polar orthorhombic (Pca21) ZrO2 with N on 3.12% of the anion sites and H on 3.12% of the anion sites, zero stress, Zr32O60N2H2 supercell, single domain, axis 1 ∥ long axis, axis 3 ∥ P (fluorite reference) / DFT-LDA (remark: not checked against measurements) / d33 -2.4 pm/V / d31 -0.5 pm/V / d32 -3.0 pm/V / d15 -1.5 pm/V / d24 8.7 pm/V / thin-film piezoelectric coefficient d33,f along c, substrate-clamped -3.58 pm/V
Gd,Ga-codoped polar orthorhombic (Pca2_1) ZrO2 with Gd on 3.12% and Ga on 3.12% of the cation sites and compensating vacancies on 1.56% of the O sites, zero stress, single Zr30GdGaO63 SQS, single domain, axis 1 ∥ long axis, axis 3 ∥ P (fluorite reference) / GGA-PBEsol (remark: not checked against measurements) / d33 -2.0 pm/V / d31 -0.7 pm/V / d32 -3.3 pm/V / d15 -1.5 pm/V / d24 13.0 pm/V / thin-film piezoelectric coefficient d33,f along c, substrate-clamped -3.39 pm/V